DFT results

formula  case  theory  remark  result
amorphous In-Zn-O with In:Zn = 5:1  O atom (neighbours In at 2.10 Å (which has 6 O), In at 2.15 Å (5 O), In at 2.29 Å (5 O), In at 2.42 Å (6 O)), defect-free, melt-quenched sample 5, broadened by 1 eV, energy scale aligned to the experimental peak of ZnO  LAK with a full core hole on r²SCAN geometries  such values missed their lab check; a learned potential made the glass  onset of the O K-edge absorption (where the cross-section reaches 0.25 Mb) 531.32 eV; centroid of the O K-edge absorption (over 528 to 548 eV) 538.08 eV; peak energy of the O K-edge absorption (1st of 3 peaks) 533.2 eV; peak energy of the O K-edge absorption (2nd of 3 peaks) 539.7 eV; peak energy of the O K-edge absorption (3rd of 3 peaks) 546.5 eV
amorphous phase of In-Ga-Zn-O with 1:3:6 cation stoichiometry  O atom (neighbours Ga at 1.84 Å (which has 4 O), Zn at 1.96 Å (4 O), In at 2.16 Å (5 O)), defect-free, melt-quenched sample 7, broadened by 1 eV, energy scale aligned to the experimental peak of ZnO  r²SCAN with half a core hole  such values missed their lab check; a learned potential made the glass  onset of the O K-edge absorption (where the cross-section reaches 0.25 Mb) 531.95 eV; centroid of the O K-edge absorption (over 528 to 548 eV) 538.55 eV; peak energy of the O K-edge absorption (1st of 2 peaks) 534.5 eV; peak energy of the O K-edge absorption (2nd of 2 peaks) 536.9 eV
amorphous Ga-Zn-O with Ga:Zn = 1:5  O atom (neighbours Zn at 1.95 Å (which has 4 O), Zn at 2.00 Å (4 O), Zn at 2.01 Å (4 O), Zn at 2.02 Å (4 O)), defect-free, melt-quenched sample 3, broadened by 1 eV, energy scale aligned to the experimental peak of ZnO  r²SCAN with a full core hole  such values missed their lab check; a learned potential made the glass  onset of the O K-edge absorption (where the cross-section reaches 0.25 Mb) 532.09 eV; centroid of the O K-edge absorption (over 528 to 548 eV) 538.73 eV; peak energy of the O K-edge absorption (1st of 4 peaks) 534.7 eV; peak energy of the O K-edge absorption (2nd of 4 peaks) 537.0 eV; peak energy of the O K-edge absorption (3rd of 4 peaks) 543.0 eV; peak energy of the O K-edge absorption (4th of 4 peaks) 544.7 eV
amorphous phase of In-Ga-Zn-O with 3:1:1 cation stoichiometry  mean spectrum of 8 random O atoms, defect-free, melt-quenched sample 6, broadened by 1 eV, energy scale aligned to the experimental peak of ZnO  r²SCAN with half a core hole  such values missed their lab check; a learned potential made the glass  onset of the O K-edge absorption (where the cross-section reaches 0.25 Mb) 531.74 eV; centroid of the O K-edge absorption (over 528 to 548 eV) 538.63 eV; peak energy of the O K-edge absorption (1st of 2 peaks) 534.0 eV; peak energy of the O K-edge absorption (2nd of 2 peaks) 538.4 eV